MgAs2 (I4_122, No. 98) by PBEsol+D3 -> harmonic mean of the directional hole effective masses 0.241 m_0, VRH shear modulus G 15.24 GPa, polycrystalline Young's modulus (Hill) 40.95 GPa, stiffness matrix element C11 46.39 GPa, stiffness matrix element C12 41.03 GPa
thortveitite-type Sc2Ge2O7 (C2/m), +1.5% biaxial strain in the (100) plane by r²SCAN -> strain energy Es 3.567 meV per atom, average in-plane stress (σxx + σyy)/2 (tensile > 0) 3.031 GPa
Rb3YCl6 (R-3, No. 148), on the lattice of Rb3YBr6 by HSE03 (remark: without LO-TO splitting) -> maximum zone-center phonon frequency (no LO-TO splitting) 238 cm^-1
CdZn6S7 (R3m, No. 160), +1.8% shear strain between [11-20] and [0001] by r²SCAN -> frequency of the lowest Γ-point optical mode (negative values denote imaginary frequencies) 31.12 cm^-1
Mg4IrCuSn2 (P-6m2, No. 187) by GGA-PBEsol -> computed VBM–CBM gap 0.0 eV
CdGa2Se4 (P-42m) by WC -> computed minimum vertical band gap 1.095 eV; vs experimental value: CdGa2Se4 (I-4): smallest direct gap 2.43 eV (optical absorption)
NbVAu8 (Cmmm, No. 65) by WC -> electronic density of states near the Fermi level (within about 0.2 eV) 0.546 states/eV per atom, spin polarization P close to the Fermi level -6.63 %, highest spin magnetic moment among all atomic sites 1.282 μ_B
NaBaAs (P4/nmm, No. 129) by PET-OMat-S (machine-learned potential) -> frequency of the lowest Γ-point optical mode (negative values denote imaginary frequencies) 63.42 cm^-1, lattice thermal conductivity (κxx + κyy + κzz)/3 at 300 K 1.478 W/(m·K), lattice thermal conductivity κ⊥ (normal to c) at 300 K 1.652 W/(m·K), lattice contribution to the c-axis thermal conductivity at 300 K 1.131 W/(m·K), directionally averaged lattice thermal conductivity at 300 K without isotope scattering 1.480 W/(m·K)
TaP (I41md), -2.4% uniaxial strain along [110], other dimensions held by GGA-PBEsol -> strain energy Es 14.48 meV per atom, longitudinal stress in uniaxial tension (+) or compression (−) -12.90 GPa
Be2Cl3I (Cm, No. 8) by HSE06+BSE -> lowest direct exciton binding energy 1.879 eV, spectral position of the lowest-energy bright exciton 5.410 eV, real part of the complex refractive index at 589 nm with excitonic effects 1.817
2H-TaTe2 (P63/mmc) by SCAN -> electronic density of states near the Fermi level (within about 0.2 eV) 0.846 states/eV per atom
AlBiSe2 (C2/c, No. 15) by r²SCAN -> electronic density of states near the Fermi level (within about 0.4 eV) 0.117 states/eV per atom, highest Gamma-point phonon wavenumber of the calculated cell 363.0 cm^-1